{"compound": "adsorbate-free Ir(111)", "system": "surface Ir atom (bonded to 9 Ir, and to Cl of the adsorbate; level with the adsorbate-free surface's top heavy atom; one of 6 alike) beside the adsorbed product of the step MoCl4* → MoCl3* + Cl* (earlier: MoCl5 dissociates at its bond to Cl), surface coverage 0.98 nm⁻²", "method": "r2SCAN ΔSCF on r2SCAN+rVV10 geometries", "remark": "its lab check passed, but had no case like this; the product may have lower forms", "binding energy of the Ir 4f7/2 photoemission line (zero at the Fermi level, calibrated using one measured line) [eV]": 60.50, "EB(Ir 4f7/2) − EB(substrate Ir 4f7/2) [eV]": -0.31, "Ir 4f7/2 core-level shift excluding final-state screening, relative to the same line of the substrate [eV]": -0.35, "relaxation contribution to the Ir 4f7/2 chemical shift with respect to the substrate peak [eV]": 0.04}